DFT results

crystal & case & method & remark & result \\
\hline
a-InGaO (In:Ga = 1:1) & O atom (bonded to 3 In and 1 Ga; 3.12 Å from the defect) at interstitial H (charge +1; as a hydroxyl; nearest metals In at 2.6 Å, In at 2.7 Å, In at 2.7 Å, In at 3.0 Å and Ga at 3.0 Å) & DFT-r2SCAN & not checked against measurements; a learned potential made the glass; includes a lasting rearrangement of the glass; without the cell's charged background, about 0.2 eV higher per unit of positive charge; with the core hole its sign may differ & initial-state O 1s core-level binding energy shift relative to the O average in the defect-free film 0.03 eV; initial-state O 1s core-level binding energy shift relative to the same atom in the defect-free structure -0.02 eV \\
amorphous InGaZnO4 (cooled at 3 K/ps) & O atom (bonded to 2 In and 2 Ga; 3.98 Å from the defect) at interstitial H (charge +1; as a hydroxyl; nearest metals Ga at 2.3 Å, In at 2.5 Å, In at 2.8 Å, In at 3.1 Å and Zn at 3.2 Å) & DFT-r2SCAN & not checked against measurements; a learned potential made the glass; without the cell's charged background, about 0.2 eV higher per unit of positive charge; with the core hole its sign may differ & initial-state O 1s core-level binding energy shift relative to the O average in the defect-free film 0.20 eV; initial-state O 1s core-level binding energy shift relative to the same atom in the defect-free structure 0.44 eV \\
amorphous In-Ga-Zn oxide (In:Ga:Zn = 3:1:1) & O atom (bonded to 1 In, 1 Ga and 1 Zn; 2.44 Å from the defect) at an O vacancy (charge +2; the missing O was bonded to 2 In, 1 Ga and 1 Zn; nearest metals Zn at 2.1 Å, In at 2.4 Å, Ga at 2.5 Å, In at 2.7 Å and Zn at 3.3 Å) & DFT-r2SCAN & not checked against measurements; a learned potential made the glass; includes a lasting rearrangement of the glass; without the cell's charged background, about 0.2 eV higher per unit of positive charge; with the core hole its sign may differ & initial-state O 1s core-level binding energy shift relative to the O average in the defect-free film 0.08 eV; initial-state O 1s core-level binding energy shift relative to the same atom in the defect-free structure 0.57 eV \\
a-InGaO (In:Ga = 2:1) & O atom (bonded to 3 In and 1 Ga; 2.79 Å from the defect) at interstitial H (charge -1; as a hydroxyl; nearest metals Ga at 2.4 Å, In at 2.6 Å, In at 2.6 Å, Ga at 2.8 Å and In at 2.9 Å) & DFT-r2SCAN & not checked against measurements; a learned potential made the glass; metals trap two of the electrons, and in HSE06 such forms are almost never as stable as charge +1; without the cell's charged background, about 0.2 eV higher per unit of positive charge; with the core hole its sign may differ & initial-state O 1s core-level binding energy shift relative to the O average in the defect-free film 0.63 eV; initial-state O 1s core-level binding energy shift relative to the same atom in the defect-free structure 0.08 eV \\
amorphous Ga$_{2}$O$_{3}$ (a-Ga$_{2}$O$_{3}$) & O atom (bonded to 3 Ga; 3.99 Å from the defect) at an O vacancy (charge 0; the missing O was bonded to 3 Ga; nearest metals Ga at 1.6 Å, Ga at 1.6 Å, Ga at 1.9 Å, Ga at 3.4 Å and Ga at 3.5 Å) & DFT-r2SCAN & not checked against measurements; a learned potential made the glass; with the core hole its sign may differ & initial-state O 1s core-level binding energy shift relative to the O average in the defect-free film -0.21 eV; initial-state O 1s core-level binding energy shift relative to the same atom in the defect-free structure -0.23 eV \\
a-InZnO (In:Zn = 2:1) & O atom (of a hydroxyl; neighbours In at 2.19 Å (which has 5 O), In at 2.25 Å (6 O), In at 2.42 Å (6 O); H at 0.979 Å; 0.98 Å from the defect) at an O vacancy holding two H (charge +2; as one H on metal and a hydroxyl; the missing O was bonded to 4 In; nearest metals In at 2.1 Å, In at 2.2 Å, In at 2.7 Å, In at 3.1 Å and In at 3.5 Å) & DFT-r2SCAN & not checked against measurements; a learned potential made the glass; without the cell's charged background, about 0.2 eV higher per unit of positive charge; with the core hole its sign may differ & initial-state O 1s core-level binding energy shift relative to the O average in the defect-free film 0.62 eV; initial-state O 1s core-level binding energy shift relative to the same atom in the defect-free structure 1.29 eV \\
amorphous In-Ga-Zn-O (In:Ga:Zn = 2:1:1) & O atom (bonded to 3 In and 1 Zn; 3.39 Å from the defect) at interstitial H (charge +1; as a hydroxyl; nearest metals Ga at 2.3 Å, Zn at 2.5 Å, In at 2.7 Å, Ga at 2.7 Å and Zn at 2.8 Å) & DFT-r2SCAN & not checked against measurements; a learned potential made the glass; without the cell's charged background, about 0.2 eV higher per unit of positive charge; with the core hole its sign may differ & initial-state O 1s core-level binding energy shift relative to the O average in the defect-free film -0.33 eV; initial-state O 1s core-level binding energy shift relative to the same atom in the defect-free structure 0.09 eV \\
a-InZnO (In:Zn = 1:5) & O atom (bonded to 3 Zn; to 1 In and 3 Zn without the defect; 2.88 Å from the defect) at interstitial H (charge -1; as a hydroxyl; nearest metals In at 2.3 Å, Zn at 2.4 Å, Zn at 2.5 Å, Zn at 2.5 Å and Zn at 2.6 Å) & DFT-r2SCAN & not checked against measurements; a learned potential made the glass; metals trap two of the electrons, and in HSE06 such forms are almost never as stable as charge +1; without the cell's charged background, about 0.2 eV higher per unit of positive charge; with the core hole its sign may differ & initial-state O 1s core-level binding energy shift relative to the O average in the defect-free film -0.02 eV; initial-state O 1s core-level binding energy shift relative to the same atom in the defect-free structure -0.47 eV \\
amorphous In-Ga-Zn-O (In:Ga:Zn = 2:1:3) & O atom (bonded to 2 In and 2 Zn; 3.06 Å from the defect) at interstitial H (charge -1; as a hydroxyl; nearest metals Zn at 2.4 Å, Zn at 2.5 Å, In at 2.6 Å, In at 2.6 Å and In at 2.7 Å) & DFT-r2SCAN & not checked against measurements; a learned potential made the glass; metals trap two of the electrons, and in HSE06 such forms are almost never as stable as charge +1; includes a lasting rearrangement of the glass; without the cell's charged background, about 0.2 eV higher per unit of positive charge; with the core hole its sign may differ & initial-state O 1s core-level binding energy shift relative to the O average in the defect-free film 0.18 eV; initial-state O 1s core-level binding energy shift relative to the same atom in the defect-free structure -0.12 eV \\
amorphous In-Ga-Zn-O (In:Ga:Zn = 4:2:3) & O atom (bonded to 2 In and 1 Ga; to 1 In and 2 Ga without the defect; 1.60 Å from the defect) at an O vacancy (charge +2; the missing O was bonded to 3 In and 1 Ga; nearest metals In at 2.0 Å, In at 2.4 Å, In at 2.7 Å, Ga at 2.9 Å and In at 3.2 Å) & DFT-r2SCAN & not checked against measurements; a learned potential made the glass; without the cell's charged background, about 0.2 eV higher per unit of positive charge; with the core hole its sign may differ & initial-state O 1s core-level binding energy shift relative to the O average in the defect-free film 0.14 eV; initial-state O 1s core-level binding energy shift relative to the same atom in the defect-free structure -0.20 eV \\
amorphous In-Ga-Zn-O (In:Ga:Zn = 1:2:1) & O atom (bonded to 1 In and 2 Ga; 3.51 Å from the defect) at an O vacancy holding one H (charge -1; as H on metal; the missing O was bonded to 1 In and 2 Ga; nearest metals Ga at 1.9 Å, In at 2.5 Å, Ga at 2.7 Å, In at 3.0 Å and In at 3.6 Å) & DFT-r2SCAN & not checked against measurements; a learned potential made the glass; metals trap two of the electrons, and in HSE06 such forms are almost never as stable as charge +1; includes a lasting rearrangement of the glass; without the cell's charged background, about 0.2 eV higher per unit of positive charge; with the core hole its sign may differ & initial-state O 1s core-level binding energy shift relative to the O average in the defect-free film 0.19 eV; initial-state O 1s core-level binding energy shift relative to the same atom in the defect-free structure -0.02 eV \\
amorphous In-Ga-Zn oxide (In:Ga:Zn = 5:1:3) & O atom (bonded to 4 In; 3.32 Å from the defect) at interstitial H (charge -1; as a hydroxyl; nearest metals Zn at 2.4 Å, In at 2.5 Å, In at 2.6 Å, In at 2.9 Å and In at 3.1 Å) & DFT-r2SCAN & not checked against measurements; a learned potential made the glass; it may ionize in a larger cell; metals trap two of the electrons, and in HSE06 such forms are almost never as stable as charge +1; includes a lasting rearrangement of the glass; without the cell's charged background, about 0.2 eV higher per unit of positive charge; with the core hole its sign may differ & initial-state O 1s core-level binding energy shift relative to the O average in the defect-free film 0.30 eV; initial-state O 1s core-level binding energy shift relative to the same atom in the defect-free structure -0.22 eV \\
amorphous In-Ga-Zn-O (In:Ga:Zn = 2:3:1) & O atom (bonded to 3 In; 3.55 Å from the defect) at an O vacancy (charge 0; the missing O was bonded to 1 In and 3 Ga; nearest metals In at 1.8 Å, Ga at 2.0 Å, Ga at 2.3 Å, Ga at 2.3 Å and Zn at 3.5 Å) & DFT-r2SCAN & not checked against measurements; a learned potential made the glass; with the core hole its sign may differ & initial-state O 1s core-level binding energy shift relative to the O average in the defect-free film -0.62 eV; initial-state O 1s core-level binding energy shift relative to the same atom in the defect-free structure -0.23 eV \\
amorphous In-Ga-Zn-O (In:Ga:Zn = 3:1:2) & O atom (bonded to 2 In, 1 Ga and 1 Zn; 3.33 Å from the defect) at an O vacancy (charge +2; the missing O was bonded to 1 In, 1 Ga and 2 Zn; nearest metals Zn at 2.6 Å, Zn at 2.9 Å, Ga at 3.1 Å, In at 3.1 Å and In at 3.4 Å) & DFT-r2SCAN & not checked against measurements; a learned potential made the glass; includes a lasting rearrangement of the glass; without the cell's charged background, about 0.2 eV higher per unit of positive charge; with the core hole its sign may differ & initial-state O 1s core-level binding energy shift relative to the O average in the defect-free film 0.21 eV; initial-state O 1s core-level binding energy shift relative to the same atom in the defect-free structure -0.03 eV \\
amorphous In-Ga-Zn-O (In:Ga:Zn = 1:1:4) & interstitial H (charge -1) & DFT-r2SCAN & not checked against measurements; a learned potential made the glass; without the cell's charged background, about 0.2 eV higher per unit of positive charge; with the core hole its sign may differ; some sites include a lasting rearrangement of the glass; most sites probably have a lower form & initial-state O 1s BE shift (avg. over O within 4 Å of the defect vs. same atoms without it, avg. of 16 sites) -0.08 eV; minimum over 16 defect sites of the mean initial-state O 1s core-level binding-energy shift of O atoms within 4 Å of the defect, relative to the same atoms without the defect -0.20 eV; highest of 16 per-site averages of the initial-state O 1s XPS binding energy shift for oxygen within 4 Å of the defect, with respect to the same atoms in its absence 0.10 eV \\
amorphous In-Zn oxide (In:Zn = 1:3) & O atom (bonded to 1 In and 3 Zn; 3.91 Å from the defect) at an O vacancy (charge +2; the missing O was bonded to 2 In and 2 Zn; nearest metals In at 1.6 Å, Zn at 2.8 Å, In at 2.8 Å, Zn at 3.2 Å and Zn at 3.2 Å) & DFT-r2SCAN & not checked against measurements; a learned potential made the glass; includes a lasting rearrangement of the glass; without the cell's charged background, about 0.2 eV higher per unit of positive charge; with the core hole its sign may differ & initial-state O 1s core-level binding energy shift relative to the O average in the defect-free film 0.26 eV; initial-state O 1s core-level binding energy shift relative to the same atom in the defect-free structure 0.23 eV \\
amorphous In-Ga-Zn-O (In:Ga:Zn = 10:1:1) & O atom (bonded to 3 In and 1 Zn; 3.20 Å from the defect) at interstitial H (charge -1; as a hydroxyl; nearest metals In at 2.6 Å, Zn at 2.6 Å, In at 2.7 Å, In at 2.8 Å and Zn at 2.9 Å) & DFT-r2SCAN & not checked against measurements; a learned potential made the glass; it may ionize in a larger cell; metals trap two of the electrons, and in HSE06 such forms are almost never as stable as charge +1; without the cell's charged background, about 0.2 eV higher per unit of positive charge; with the core hole its sign may differ & initial-state O 1s core-level binding energy shift relative to the O average in the defect-free film 0.32 eV; initial-state O 1s core-level binding energy shift relative to the same atom in the defect-free structure -0.06 eV \\
amorphous In-Ga-Zn-O (In:Ga:Zn = 5:1:6) & O atom (bonded to 1 In, 1 Ga and 1 Zn; 2.92 Å from the defect) at an O vacancy holding one H (charge +1; as H on metal; the missing O was bonded to 2 In and 2 Zn; nearest metals Zn at 2.2 Å, In at 2.2 Å, Zn at 2.6 Å, Zn at 2.6 Å and In at 2.7 Å) & DFT-r2SCAN & not checked against measurements; a learned potential made the glass; without the cell's charged background, about 0.2 eV higher per unit of positive charge; with the core hole its sign may differ & initial-state O 1s core-level binding energy shift relative to the O average in the defect-free film 0.17 eV; initial-state O 1s core-level binding energy shift relative to the same atom in the defect-free structure 0.25 eV \\
amorphous In-Ga-Zn oxide (In:Ga:Zn = 2:2:1) & O atom (bonded to 4 In; 2.63 Å from the defect) at interstitial H (charge +1; as a hydroxyl; nearest metals In at 2.5 Å, In at 2.7 Å, In at 2.7 Å, In at 2.7 Å and Zn at 2.7 Å) & DFT-r2SCAN & not checked against measurements; a learned potential made the glass; includes a lasting rearrangement of the glass; without the cell's charged background, about 0.2 eV higher per unit of positive charge; with the core hole its sign may differ & initial-state O 1s core-level binding energy shift relative to the O average in the defect-free film 0.46 eV; initial-state O 1s core-level binding energy shift relative to the same atom in the defect-free structure 0.17 eV \\
amorphous In-Ga oxide (In:Ga = 1:5) & O atom (neighbours Ga at 1.90 Å (which has 5 O), In at 2.12 Å (5 O), In at 2.13 Å (6 O); 2.76 Å from the defect) at an O vacancy holding one H (charge +1; as H on metal; the missing O was bonded to 1 In and 2 Ga; nearest metals Ga at 1.8 Å, In at 2.2 Å, Ga at 2.3 Å, Ga at 3.4 Å and Ga at 3.7 Å) & DFT-r2SCAN & not checked against measurements; a learned potential made the glass; without the cell's charged background, about 0.2 eV higher per unit of positive charge; with the core hole its sign may differ & initial-state O 1s core-level binding energy shift relative to the O average in the defect-free film -0.15 eV; initial-state O 1s core-level binding energy shift relative to the same atom in the defect-free structure -0.52 eV \\
amorphous In-Ga-Zn oxide (In:Ga:Zn = 4:1:1) & O atom (bonded to 4 In; 3.01 Å from the defect) at an O vacancy (charge +2; the missing O was bonded to 3 In and 1 Zn; nearest metals In at 2.4 Å, In at 2.4 Å, In at 2.5 Å, Zn at 2.5 Å and Zn at 3.2 Å) & DFT-r2SCAN & not checked against measurements; a learned potential made the glass; without the cell's charged background, about 0.2 eV higher per unit of positive charge; with the core hole its sign may differ & initial-state O 1s core-level binding energy shift relative to the O average in the defect-free film 0.65 eV; initial-state O 1s core-level binding energy shift relative to the same atom in the defect-free structure 0.47 eV \\
amorphous HfO2 on amorphous InGaZnO4 & model's only O atom bonded to three Zn and one Ga in the amorphous InGaZnO4 in a stack & PBEsol on HSE06 geometries & atoms' shifts narrowly missed their lab check; one small model of the interface & initial-state O 1s core-level shift relative to the mean line inside amorphous InGaZnO$_{4}$ 0.04 eV \\
a-InZnO (In:Zn = 1:1) & O atom (bonded to 2 In and 1 Zn; 3.28 Å from the defect) at an O vacancy holding two H (charge +2; as one H on metal and a hydroxyl; the missing O was bonded to 3 In and 1 Zn; nearest metals Zn at 1.9 Å, In at 2.2 Å, In at 2.2 Å, In at 2.7 Å and Zn at 3.3 Å) & DFT-r2SCAN & not checked against measurements; a learned potential made the glass; the structure isn't a minimum in HSE06; without the cell's charged background, about 0.2 eV higher per unit of positive charge; with the core hole its sign may differ & initial-state O 1s core-level binding energy shift relative to the O average in the defect-free film -0.18 eV; initial-state O 1s core-level binding energy shift relative to the same atom in the defect-free structure -0.08 eV \\
amorphous In-Ga-Zn-O (In:Ga:Zn = 3:2:1) & O atom (bonded to 1 In, 1 Ga and 1 Zn; 2.53 Å from the defect) at an O vacancy holding two H (charge +2; as one H on metal and a hydroxyl; the missing O was bonded to 2 In and 1 Zn; nearest metals In at 1.9 Å, Zn at 2.3 Å, In at 2.6 Å, Ga at 2.9 Å and Ga at 3.3 Å) & DFT-r2SCAN & not checked against measurements; a learned potential made the glass; without the cell's charged background, about 0.2 eV higher per unit of positive charge; with the core hole its sign may differ & initial-state O 1s core-level binding energy shift relative to the O average in the defect-free film -0.49 eV; initial-state O 1s core-level binding energy shift relative to the same atom in the defect-free structure 0.24 eV \\